Computed values

When an In atom (with a share of the trapped electrons; neighbours O at 2.09, 2.25 and 2.32 Å; H at 2.21 Å; nearest metal In at 2.88 Å; 1.92 Å from the defect) at an O vacancy with one H 2.5 Å away (charge -1; as H on metal; the missing O was bonded to 3 In; the metals nearest to the vacant site are In at 1.9 Å, In at 2.2 Å, In at 2.4 Å, In at 2.5 Å and Ga at 3.6 Å) in amorphous In-Ga-Zn oxide (In:Ga:Zn = 5:1:6) is calculated with HSE06 on r2SCAN geometries (remark: such values missed their lab check, which had only other elements; a learned potential made the glass; it may ionize in a larger cell; metals trap two of the electrons, and in HSE06 such forms are almost never as stable as charge +1; includes a lasting rearrangement of the glass), the ¹¹⁵In quadrupole coupling C_Q (eQV_zz/h) is -392 MHz and the η_Q is 0.51.